First-principles data

compound, space group, case, method, remark, result
HfZr3Pd2, P4mm, -, MS-B86bl, -, density of states within about 0.2 eV of the Fermi energy 0.679 states/eV per atom
CaZr2Ir2, I4/mmm, -1.5% biaxial strain in the (001) plane, GGA-PBEsol, -, density of states within about 0.2 eV of the Fermi energy 0.668 states/eV per atom; energy difference ΔE with respect to the unstrained lattice 4.822 meV per atom; mean in-plane stress (negative in compression) -2.503 GPa
Y3AgZn2, P4/mmm, -, HSE, -, density of states within about 0.2 eV of the Fermi energy 0.666 states/eV per atom; Voigt–Reuss–Hill shear modulus 34.86 GPa; Hill-averaged Young's modulus 88.35 GPa; elastic modulus C11 94.95 GPa; elastic modulus C12 48.46 GPa; elastic modulus C13 46.19 GPa
Sr₂IrZn, "R3m, #160", -, HSE, -, density of states within about 0.2 eV of the Fermi energy 0.598 states/eV per atom
TaNbRu, "I4mm, #107", -, mBEEF, -, density of states within about 0.2 eV of the Fermi energy 0.823 states/eV per atom; average Fermi velocity 4.180 10⁵ m/s
AgCu₇, "P4/mmm, #123", -, GGA-PBEsol, -, density of states within about 0.2 eV of the Fermi energy 0.295 states/eV per atom
Ca₂Mg₂Au₄AlGa, "C222, #21", -, HSE, doubtful, density of states within about 0.2 eV of the Fermi energy 0.359 states/eV per atom
SrMg4Sc, F-43m, +1.6% uniaxial strain along [110], HSE, -, density of states within about 0.2 eV of the Fermi energy 0.586 states/eV per atom; energy difference ΔE with respect to the unstrained lattice 0.929 meV per atom; uniaxial stress (tension positive) 0.791 GPa
Ru₆ZnSi, "P4/mmm, #123", cell parameters taken from Fe₆ZnSi, HSE, -, density of states within about 0.2 eV of the Fermi energy 0.569 states/eV per atom
Sc₃CoAl₃Ga₂, "P-62m, #189", -, HSE, -, density of states within about 0.2 eV of the Fermi energy 0.305 states/eV per atom
Y₂RuSi, "Amm2, #38", -, WC, -, density of states within about 0.2 eV of the Fermi energy 0.620 states/eV per atom; average Fermi velocity 3.020 10⁵ m/s
Y3RhIn2Al3, P-62m, -, LDA, doubtful, density of states within about 0.2 eV of the Fermi energy 0.417 states/eV per atom
MgAgPdAu, "Pmmm, #47", -, LDA, -, density of states within about 0.2 eV of the Fermi energy 0.194 states/eV per atom; average Fermi velocity 8.887 10⁵ m/s
CdCuOS, "P4/nmm, #129", "biaxial ε∥ = +0.75%, (100) plane", HSE, -, density of states within about 0.2 eV of the Fermi energy 0.157 states/eV per atom; energy difference ΔE with respect to the unstrained lattice 0.545 meV per atom; mean in-plane stress (negative in compression) 0.504 GPa
Ir3Cu, R-3m, on the lattice of Ir3Pt, HSE03, -, density of states within about 0.2 eV of the Fermi energy 0.692 states/eV per atom; average Fermi velocity 6.271 10⁵ m/s
Y3C, R-3c, -, GGA-PBEsol, -, density of states within about 0.2 eV of the Fermi energy 1.378 states/eV per atom
Au₂Al, "C2/m, #12", -, SG4, doubtful: it relaxed to a cell whose proportions differ from the given one's by over 8%, density of states within about 0.2 eV of the Fermi energy 0.250 states/eV per atom
TiCo7, Fm-3m, on the lattice of TiRh7, PBEsol+SOC, doubtful, density of states within about 0.2 eV of the Fermi energy 1.341 states/eV per atom; largest local magnetic moment (spin contribution) 1.979 μB; largest absolute orbital contribution to an atom's magnetic moment 0.115 μB
TaTiSb, "P4/nmm, #129", -, LDA, -, density of states within about 0.2 eV of the Fermi energy 0.722 states/eV per atom
Zr₂S, "P6₃/mmc, #194", -, r²SCAN, -, density of states within about 0.2 eV of the Fermi energy 0.385 states/eV per atom
Nb3VGa2C2, P3m1, -, WC, -, density of states within about 0.2 eV of the Fermi energy 0.485 states/eV per atom
In₂Al₃As₃Bi₂, "R3m, #160", -, r²SCAN, -, density of states within about 0.2 eV of the Fermi energy 0.083 states/eV per atom
PtGe₂, "Pnnm, #58", "biaxial ε∥ = -1%, (001) plane", HISS, -, density of states within about 0.2 eV of the Fermi energy 0.252 states/eV per atom; energy difference ΔE with respect to the unstrained lattice 4.015 meV per atom; mean in-plane stress (negative in compression) -3.508 GPa
Ba2Rh, Fm-3m, -, HSE, -, density of states within about 0.2 eV of the Fermi energy 0.823 states/eV per atom; average Fermi velocity 3.690 10⁵ m/s
ordered Sn₀.₁₂₅Si₀.₃₇₅Ge₀.₅, "P3m1, #156", under 0.5 GPa pressure, rSCAN, -, density of states within about 0.2 eV of the Fermi energy 0.073 states/eV per atom
ScGa₃Al₂, "P-3m1, #164", cell parameters taken from YGa₃Al₂, WC, -, density of states within about 0.2 eV of the Fermi energy 0.241 states/eV per atom
Ti₂NiAg, "Fm-3m, #225", cell parameters taken from Sc₂NiAg, HSE, -, density of states within about 0.2 eV of the Fermi energy 0.444 states/eV per atom; spin polarization near the Fermi level -11.40 %; largest local magnetic moment (spin contribution) 1.043 μB
Mo2VRh, P4/mmm, on the lattice of Ta2VRh, OFR2, -, density of states within about 0.2 eV of the Fermi energy 1.150 states/eV per atom; average Fermi velocity 2.828 10⁵ m/s
ZrRuAl, P-62m, -, WC, -, density of states within about 0.2 eV of the Fermi energy 0.750 states/eV per atom
NbMn₄Mg, "F-43m, #216", -, rSCAN, -, density of states within about 0.2 eV of the Fermi energy 0.609 states/eV per atom; spin polarization near the Fermi level -5.87 %; largest local magnetic moment (spin contribution) 3.693 μB
In₂GaTe₃, "P-3m1, #164", "biaxial ε∥ = +2%, (0001) plane", LDA, -, density of states within about 0.2 eV of the Fermi energy 0.407 states/eV per atom
CuCrSe₂, "R3m, #160", under 10 GPa pressure, GGA-PBEsol, -, density of states within about 0.2 eV of the Fermi energy 0.281 states/eV per atom; average Fermi velocity 2.294 10⁵ m/s; spin polarization near the Fermi level 27.02 %; largest local magnetic moment (spin contribution) 2.694 μB